At the DFT-HSE06 level, the Ti–F complex (Ti$_{Hf}$–F$_{O}$) in monoclinic hafnium oxide (P2$_1$/c, No. 14) (charge 0, spin 1/2, on the O site with 3 Hf at a mean 2.08 Å, about C1 symmetry, nucleus: Hf with 7 O at 2.04 to 2.25 Å, 3.32 Å from the atom with the most spin) (remark: hardly checked against measurements for such a metal; the isotropic part lacks core polarization) shows a ¹⁷⁷Hf HFC principal value A$_{ii}$ (lowest in magnitude) of 5.51 MHz, a hafnium-177 hyperfine interaction tensor eigenvalue with the middle absolute value of 5.73 MHz and a principal component of A(¹⁷⁷Hf) with the largest absolute value of 6.37 MHz.